monoclinic hafnia, niobium substitutional on hafnium paired with an oxygen vacancy (Nb_Hf–V_O), charge -3, spin 1, on the O site with 3 Hf at a mean 2.08 Å, about C1 symmetry, nucleus: Nb with 4 O at 2.10 to 2.24 Å and 1 Hf at 2.78 Å, part of the defect and with the most spin; r²SCAN on HSE06 geometries (remark: the ground state is unsure); Voronoi spin population of the atom 1.428 electrons
α-cristobalite SiO₂(101) with a single-silanol density of 4.9 nm⁻², reaction O-H* + SiMe(NMe2)3 → O-SiMe(NMe2)2* + HNMe2 (first ligand exchange), simulation cell of area 1.63 nm²; HSE06-D3(BJ)//r²SCAN+rVV10 (remark: not checked against measurements); ΔE_ads of the pre-reaction complex (negative when bound) -1.06 eV; E_rxn (non-interacting reactants to non-interacting products) -1.19 eV; overall reaction energy at the most favourable site found (isolated reactants → isolated products) -1.41 eV; net energy change for adsorption plus surface reaction, starting from separated reactants and excluding product desorption -1.51 eV; E_des of the gas-phase product 0.33 eV